Computed values

With r2SCAN meta-GGA, we obtain for the P-for-Ni substitution at the coincidence interface of Ta-terminated TaN(0001) (WC structure type) on Pnma NiSi(010) (substituting for Ni 0.8 Å from the interface plane, one solute atom per 1.42 nm², matched at 5:19 surface cells, rotated by 7.4°, TaN strained by 3.5% and -3%) (remark: not checked against measurements; an idealized interface, with no sites tried inside the TaN) a segregation energy relative to a substitutional site in bulk NiSi (negative = favorable segregation) of -1.93 eV.

Calculations on Co substituting for Si at the (011) twin boundary in MnP-type NiSi (one solute atom per 0.66 nm²) with RPBE (remark: not checked against measurements) yield a segregation energy at the most stable site, relative to a substitutional site in bulk NiSi (negative = favorable segregation) of 0.12 eV.